DFT results

[PET-OMat-S (machine-learned potential)] Zn2NiO3 (space group P-3m1), -1% biaxial strain in the (0001) plane: ΔE vs. the undeformed cell = 1.932 meV per atom, mean in-plane stress σ_∥ (positive = tensile) = -3.140 GPa
[EAM (force field)] TiMoCoAl (space group Pmmm), ε_biax = -1.5% in the (010) plane (remark: doubtful: it relaxed to a cell whose proportions differ from the given one's by over 8%): ΔE vs. the undeformed cell = 4.843 meV per atom, mean in-plane stress σ_∥ (positive = tensile) = -3.412 GPa
[PET-OMat-S (machine-learned potential)] lithium manganese arsenate (LiMnAsO4) (space group I-4), uniaxially strained by +0.8% along [001]: ΔE vs. the undeformed cell = 0.052 meV per atom, tension-positive uniaxial stress = 0.159 GPa
[LDA] Li7Mg (space group P-6m2), ε_biax = +0.8% in the (0001) plane (remark: doubtful: the k-mesh, or the interpolation on it, may be too coarse): ΔE vs. the undeformed cell = 0.228 meV per atom, mean in-plane stress σ_∥ (positive = tensile) = 0.320 GPa
[SevenNet-l3i5 (machine-learned potential)] PbSbS2Br (space group C2/m), +2% uniaxial strain along [100], other dimensions held: ΔE vs. the undeformed cell = 1.337 meV per atom, tension-positive uniaxial stress = 0.686 GPa
[PBE] YBi2O4Cl (space group P4/mmm), uniaxially strained by +1.5% along [001]: ΔE vs. the undeformed cell = 0.644 meV per atom, tension-positive uniaxial stress = 1.041 GPa
[EAM (force field)] PtAgCu2 (space group P2/m), ε_biax = +2% in the (001) plane: ΔE vs. the undeformed cell = 7.843 meV per atom, mean in-plane stress σ_∥ (positive = tensile) = 4.451 GPa
[PET-OMat-S (machine-learned potential)] SrCaCu2O4 (space group P4/mmm), -3% biaxial strain in the (110) plane, other dimensions held: ΔE vs. the undeformed cell = 20.97 meV per atom, mean in-plane stress σ_∥ (positive = tensile) = -9.352 GPa
[Stillinger-Weber (force field)] WS2, sheet, +1% uniaxial strain along a shortest lattice vector: ΔE vs. the undeformed cell = 1.069 meV per atom, σ_2D (uniaxial, tensile positive) = 1.203 N/m
[r2SCAN] zinc-blende indium(III) antimonide (space group F-43m), (001)-plane biaxial strain: +3%, cell clamped out of plane: ΔE vs. the undeformed cell = 17.63 meV per atom, mean in-plane stress σ_∥ (positive = tensile) = 2.503 GPa
[r2SCAN] ordered CuIn0.75Al0.25O2 (space group P2/m), uniaxially strained by -0.5% along [001]: ΔE vs. the undeformed cell = 0.263 meV per atom, tension-positive uniaxial stress = -1.244 GPa
[PBEsol] ordered Mg0.25Zn0.75O (space group P3m1), ε_biax = +1% in the (0001) plane: ΔE vs. the undeformed cell = 1.453 meV per atom, mean in-plane stress σ_∥ (positive = tensile) = 2.067 GPa
[SevenNet-0 (machine-learned potential)] FeNiTe2 (space group P-3m1), -2.4% biaxial strain in the (11-20) plane: ΔE vs. the undeformed cell = 7.977 meV per atom, mean in-plane stress σ_∥ (positive = tensile) = -2.934 GPa
[rSCAN] cubic cadmium telluride (space group F-43m), +3.6% uniaxial deformation along [001], cell otherwise fixed: ΔE vs. the undeformed cell = 6.486 meV per atom, tension-positive uniaxial stress = 1.786 GPa
[PET-OMat-S (machine-learned potential)] ordered BaZr0.5Ti0.5O3 (space group P4/mmm), +3% uniaxial deformation along [001], cell otherwise fixed: ΔE vs. the undeformed cell = 10.15 meV per atom, tension-positive uniaxial stress = 7.245 GPa
[Tersoff (force field)] silicon dioxide (SiO2) (space group P6_322), ε_biax = +1.5% in the (11-20) plane: ΔE vs. the undeformed cell = 2.041 meV per atom, mean in-plane stress σ_∥ (positive = tensile) = 2.705 GPa